* gaseous MoO2, name: molybdenum dioxide: ωB97M-V//ωB97X-D3(BJ) ionization energy (adiabatic) 8.63 eV